First-principles data

Compound  Symmetry  System  Theory  Remark  Result
am-InGaZnO$_{4}$  -  In atom (bonded to 5 O; 3.66 Å from the defect) at interstitial H (charge +1; as a hydroxyl; nearest metals Ga at 2.5 Å, Zn at 2.5 Å, Zn at 2.5 Å, Zn at 2.6 Å and Ga at 3.0 Å)  r²SCAN  such values missed their lab check, which had only other elements; a learned potential made the glass  quadrupole coupling C_Q of ¹¹⁵In 215 MHz; field-gradient asymmetry η 0.47
Ruddlesden-Popper phase Sr$_{5}$Ti$_{4}$O$_{13}$  -  (001) film at -2% biaxial strain, space group Ccce, the ideal Ruddlesden-Popper cell's axes a ≤ b, single domain at 0 K and fixed strain  r2SCAN+rVV10 with PBEsol's Born charges and ε∞  this method missed its lab check  mean static permittivity 83.9; static permittivity normal to the film 72.9; static permittivity along a 89.4; static permittivity along b 89.4; static permittivity along c 72.9
(0001)-oriented wurtzite-phase ZnO, surface-hydroxylated to 5.6 bridging OH groups/nm²  -  surface Zn atom (bonded to 5 O; 1.2 Å below the adsorbate-free surface's top heavy atom; one of 2 alike) beside reacted EtSH (split into C2H5S (on Zn) and H (on O)), surface coverage 0.92 nm⁻²  r2SCAN ΔSCF on r2SCAN+rVV10 geometries  its lab check passed, but had no case like this; the slab has an unscreened polarization field; other products may be lower  final-state (screening) part of the Zn 2p3/2 shift (relative to the substrate's own line) 0.36 eV
zinc-blende GeSi  F$\bar{4}$3m  point defect Sn$_{\mathrm{Si}}$, ordered structure, neutral defects at 1 × 10²⁰ cm⁻³, 300 K, RTA  r2SCAN + T-matrix and Boltzmann transport  this method missed its lab check; the real, disordered material conducts heat much less well  phonon frequency (below which 50% of the heat is carried) 1.6 THz; phonon mean free path (below which 50% of the heat is carried) 490 nm
m-HfO$_{2}$  -  point defect V$_{\mathrm{O}}$, on O bonded to 4 Hf at 2.20 Å on average, magnetization 1 μB per cell at charge +1 and 0 μB per cell at charge 0, not the lowest-energy form at charge +1  HISS  -  mass-weighted displacement ΔQ between the charge states (+1/0) 2.93 amu^½ Å; largest displacement of an atom between the charge states (+1/0) 0.10 Å
Si  -  point defect Re$_{\mathrm{Si}}$, lowest-energy configuration for each charge state  HSE06  -  relaxation volume (charge 0) 1.9 Å³; slope of the formation energy with tensile biaxial strain in the (001) plane (charge 0, minimum over orientations) -23 meV/%; slope of the formation energy with tensile biaxial strain in the (001) plane (charge 0, maximum over orientations) 2 meV/%; slope of the formation energy with tensile strain under uniaxial stress along [110] (charge 0, minimum over orientations) -11 meV/%; slope of the formation energy with tensile strain under uniaxial stress along [110] (charge 0, maximum over orientations) 1 meV/%
Te on S's site in free-standing monolayer 1T-SnS2  -  -  HSE06  a lower bound, as the guest's own compounds aren't counted; not checked against measurements  formation energy when neutral (Sn-rich, with Te from solid Te) 0.02 eV; formation energy when neutral (S-rich, with Te from solid Te) 0.70 eV
the reaction MoBr4(g) + 2 H2(g) → Mo(s) + 4 HBr(g)  -  -  RPBE//rev-vdW-DF2  this method missed its lab check, putting depositions too far uphill  electronic reaction energy 1.04 eV; reaction free energy with each gas at 1 bar (200 °C) 0.39 eV; reaction free energy with each gas at 1 bar (300 °C) 0.26 eV; reaction free energy with each gas at 1 bar (400 °C) 0.14 eV
O(2×2)/Ru(0001) surface with hcp-site O at 1/4 ML coverage  -  C atom (in C2H6Al; bonded to 3 H and Al) of reacted AlMe3 (split into C2H6Al (on O and Ru) and CH3 (on Ru)), surface coverage 0.99 nm⁻²  RPBE ΔSCF on r2SCAN+rVV10 geometries  not checked against measurements; other products may be lower  core-level C 1s binding-energy shift (relative to C bonded to 3 H and Al in gaseous AlMe3, after adding the adsorbate-free surface's work function) -0.87 eV
beta-Si3N4  P63/m  H on N's site, 2c (on the threefold axis) N site, neutral, H relaxed off the site, 1e20 defects/cm³, averaged over directions  r2SCAN + T-matrix and Boltzmann transport  this method missed its lab check; this method makes the pure crystal's conductivity far too high; rough, as an atom is too loosely held to be harmonic  lattice thermal conductivity at 200 K 98.7 W/(m K); lattice thermal conductivity at 400 K 62.2 W/(m K); lattice thermal conductivity at 600 K 46.2 W/(m K)
the Σ11 (441)/(-2-25)[1-10] asymmetric tilt grain boundary in rock-salt TiN  -  -  GGA-PBEsol  not checked against measurements  grain boundary energy 2.693 J/m²
amorphous SiO$_{2}$ with 4.1 OH/nm²  -  MoOCl4 adsorbed on a full inhibitor layer of ethanol (bound by EtOH + OH* → C2H5O* + H2O; 3.4 per nm²), less one molecule per cell,, at a gas pressure of 10 Pa, in a 1.45 nm² simulation cell  transition-state theory on ωB97M-V//r2SCAN+rVV10  not checked against measurements; one patch of a glass that a learned potential made; the slab has a lower form; with estimated vibrations  log10 of the equilibrium fractional coverage by the intact molecule, ignoring reactions (400 °C) -6.1